Computed values

Calculations on Al2Si34C35O [Fmm2] with r2SCAN yield an atomic volume of 10.4 Å3/atom.
Calculations on MgTiTeO6 [#102] with PBE0 yield an atomic volume of 10.7 Å3/atom.
Calculations on LiBa7Ir8F48 [#1] with r2SCAN yield an atomic volume of 14.3 Å3/atom.
Calculations on LiAgMgZn3Al2O8 [#3] with r2SCAN yield an atomic volume of 11.6 Å3/atom.
Calculations on Sr2CaNi4 [R-3m] with r2SCAN+rVV10 yield an atomic volume of 23.2 Å3/atom.
Calculations on Cs7Zn12InSe16 [#1] with r2SCAN+rVV10 yield an atomic volume of 27.8 Å3/atom.
With r2SCAN+rVV10, we obtain for InNbMoO7 [#147] an atomic volume of 13.8 Å3/atom.
Calculations on Sr3NiCu2 [#63] with r2SCAN yield an atomic volume of 30.4 Å3/atom.